When gaseous PhNHMe⁺ (doublet, cation of: N-methylaniline) is calculated with ωB97X-D3(BJ), the longest C–C bond distance is 1.439 angstrom.